Simulation summary

rutile TiO₂ with 2 Ga_Ti and 1 V_O per 8-f.u. cell, (101) film strained to lattice-match MoO₂, minimum-energy configuration among those sampled, P1 space group | PBEsol (remark: not checked against measurements; for one orientation of the dopants) | strain energy relative to the unstrained cell: 71.0 meV per formula unit | average in-plane normal stress (positive in tension): 8.5 GPa | in-plane lattice-mismatch strain via basal parameter a (negative if compressive): 5.48 % | in-plane epitaxial strain applied through c (positive for tension): -6.56 %
rutile TiO₂ with 1 Mg_Ti and 1 V_O per 8-f.u. cell, (101) film strained to lattice-match RuO₂, minimum-energy configuration among those sampled, P1 space group | r²SCAN+rVV10 (remark: not checked against measurements; for one orientation of the dopants) | strain energy relative to the unstrained cell: 19.9 meV per formula unit | average in-plane normal stress (positive in tension): -5.6 GPa | in-plane lattice-mismatch strain via basal parameter a (negative if compressive): -2.88 % | in-plane epitaxial strain applied through c (positive for tension): 4.16 %